Computed values

Compound  Space group  Functional  Magnitude of the RPA total-energy difference relative to the zincblende (B3) phase [meV per atom]
HgPo  Fm-3m  derived from the RPA on a second structure type (on r2SCAN's orbitals)  13